Calculated properties

| crystal | system | theory | remark | result |
|---|---|---|---|---|
| thermal ALD of Ir on Ir(100) from Ir(cod)Cp, then H2O | doses: 10 Pa for 2 s then 100 Pa for 10 s, with 5 s purges, cod: 1,5-cyclooctadiene | a mean-field microkinetic model on optB88-vdW//rev-vdW-DF2 (worse than guessing on published processes) | this model missed its lab check; the model has no sink for the precursor's carbon, so any that stays limits growth; self-limited growth | net Ir growth per cycle (300 °C) 1.7 atoms/nm²; net Ir growth per cycle (400 °C) 1.6 atoms/nm² |
| clean (111) surface of copper | one impact of a neutral 50 eV Ar atom, 75° off-normal incidence, aimed along a line 1.76 Å from one top-layer Cu atom and 1.16 Å from another, substrate temperature 0 K, at the instant of maximum force on the projectile | PBEsol on r2SCAN geometries | not checked against measurements; one trajectory, not a mean | potential energy (relative to the slab at rest and the projectile far away) 3.61 eV |